Simulation summary

Q: What does RPBE ΔSCF on r²SCAN+rVV10 geometries give for an Al atom (bonded to 3 C, and to Si and Co of the surface) of intact adsorbed AlEt3 on CoSi₂(111) (bare, Si-Co-Si termination) (coverage 0.91 × 10¹⁴ cm⁻²) (remark: its lab check passed, but had no case like this; its calibration, in a metal, may not carry over; at best metastable, as a reacted form is lower)?
A: The core-level Al 2p3/2 binding energy (from the Fermi level, calibrated to one measured line) is 72.55 eV.

Q: What does ωB97M-V//ωB97X-D3(BJ) give for gaseous CF3OCHF2 (name: difluoromethyl trifluoromethyl ether)?
A: The vertical ionization energy is 13.65 eV.

Task: estimate the one-shot HSE06 on r²SCAN+rVV10 orbitals and geometries result for a vacuum-separated HfO₂ (101) slab containing 8 cation planes and constructed from the non-centrosymmetric orthorhombic structure (space group Pca2_1) (c as the polar axis, uptake of 1 HCl per surface in a 36 Å² cell) (remark: not checked against measurements; it may have no barrier to the lower form; sensitive to the arrangement of H; only metastable; the k-mesh can miss a band edge).
Answer: ionisation energy (polarization's positive face) 6.74 eV, ionisation energy (polarization's negative face) 9.05 eV, electron affinity (polarization's positive face) 2.27 eV, electron affinity (polarization's negative face) 4.58 eV and calculated band gap (counting any surface states) 4.47 eV

Q: What does rev-vdW-DF2//r²SCAN+rVV10 give for the reaction Ru(tmm)(CO)3 → Ru(tmm)(CO)2* + CO* (Ru(tmm)(CO)3 = tricarbonyl(trimethylenemethane)ruthenium) at a full inhibitor layer of butanal (bound by butanal → C4H7O* + ½ H2; 3.8 per nm²) on pristine Ru(0001) (supercell area of 1.57 nm²) (remark: not checked against measurements; the inhibitors move aside, over an unknown barrier)?
A: The reaction energy (from the separated reactants to the adsorbed products) is -0.37 eV.

Q: What does DFT-r2SCAN give for a Zn atom (bonded to 4 O; 2.47 Å from the defect) at interstitial H (charge +1; as a hydroxyl; nearest metals Zn at 2.4 Å, Zn at 2.4 Å, Zn at 2.5 Å, Ga at 2.6 Å and Ga at 2.7 Å) in amorphous ternary oxide containing gallium and zinc in a mole ratio of 1 to 1 (remark: such values missed their lab check; a learned potential made the glass; includes a lasting rearrangement of the glass; the sign means little, as η is near 1)?
A: The quadrupole coupling C_Q of ⁶⁷Zn is -17.2 MHz and the field-gradient asymmetry η is 0.94.

Task: estimate the r²SCAN+rVV10 result for the rock-salt phase of AlN containing 6.25 at.% Be (cation basis) with a compensating N-site vacancy fraction of 2.08% (relaxed lattice parameters and positions (zero stress), one Al₄₅Be₃N₄₇ SQS, no configurational averaging).
Answer: mean Bader charge of Al 2.54 e, mean Bader charge of Be 1.74 e and mean Bader charge of N -2.54 e

Q: What does HSE06 on r²SCAN geometries give for an O atom (bonded to 3 Ga; to 1 In and 2 Ga without the defect; 3.36 Å from the defect) at an O vacancy (charge +2; the missing O was bonded to 1 In, 1 Ga and 1 Zn; nearest metals In at 2.4 Å, Zn at 2.4 Å, Ga at 3.2 Å, Ga at 3.3 Å and In at 3.4 Å) in amorphous InGaZnO_x (In/Ga/Zn molar ratio 1/3/2) (remark: such values missed their lab check; a learned potential made the glass; includes a lasting rearrangement of the glass; the sign means little, as η is near 1)?
A: The quadrupole coupling C_Q of ¹⁷O is 5.89 MHz.

Q: What does HSE06 on r²SCAN geometries give for an O atom (bonded to 2 Ga and 1 Zn; 3.17 Å from the defect) at interstitial H (charge +1; as a hydroxyl; nearest metals Ga at 2.3 Å, Ga at 2.4 Å, Zn at 2.4 Å, Ga at 2.7 Å and Ga at 2.8 Å) in amorphous ternary oxide containing gallium and zinc in a mole ratio of 5 to 1 (remark: such values missed their lab check; a learned potential made the glass)?
A: The quadrupole coupling C_Q of ¹⁷O is 5.94 MHz.

Q: What does r²SCAN ΔSCF on r²SCAN+rVV10 geometries give for a C atom (bonded to H and 2 C) of intact adsorbed hexafluoroacetylacetone (enol) on bare, unpassivated (001) surface of the C54 polymorph of TiSi₂ (coverage 0.64 × 10¹⁴ cm⁻²) (remark: not checked against measurements; the thin slab distorts; the surface is metastable, as it has a lower form)?
A: The core-level C 1s binding-energy shift (relative to C bonded to H and 2 C in gaseous Hhfac, after adding the adsorbate-free surface's work function) is -3.36 eV, the initial-state part of the C 1s shift (relative to C bonded to H and 2 C in gaseous Hhfac, after adding the adsorbate-free surface's work function) is -0.81 eV and the final-state (screening) part of the C 1s shift (relative to C bonded to H and 2 C in gaseous Hhfac, after adding the adsorbate-free surface's work function) is -2.55 eV.

Task: estimate the r²SCAN+rVV10 result for the reaction Hf(NEtMe)4 → C12H31HfN4* + H* (by C-H scission; Hf(NEtMe)4 = tetrakis(ethylmethylamido)hafnium) at a full inhibitor layer of butanethiol (bound by BuSH → C4H9* + S* + ½ H2; 2.7 per nm²), less one molecule per cell, on bare W(110) (1.48 nm² cell) (remark: not checked against measurements; a product has no bond to the surface, and might desorb).
Answer: reaction energy (from the separated reactants to the adsorbed products) -0.91 eV

Task: estimate the HSE06 on r²SCAN+rVV10 geometries result for aluminum and fluorine co-doped monoclinic HfO₂ (P21/c) with cation-site and anion-site dopant fractions of 3.12% and 1.56% respectively (relaxed lattice parameters and positions (zero stress), one Hf₃₁AlO₆₃F SQS, no configurational averaging) (remark: not checked against measurements).
Answer: energy relative to the polar Pca21 phase -69.1 meV per formula unit

Task: estimate the scalar-relativistic CCSD(T) result for a neutral N atom interacting with a neutral Zn atom in vacuum (pair energy minus the sum of the isolated-atom energies, lowest state found) (remark: not checked against measurements).
Answer: interaction energy (0.9 Å apart) 48.32 eV, interaction energy (1 Å apart) 30.20 eV, interaction energy (1.1 Å apart) 18.71 eV, interaction energy (1.2 Å apart) 11.18 eV, interaction energy (1.3 Å apart) 6.494 eV and interaction energy (1.4 Å apart) 3.647 eV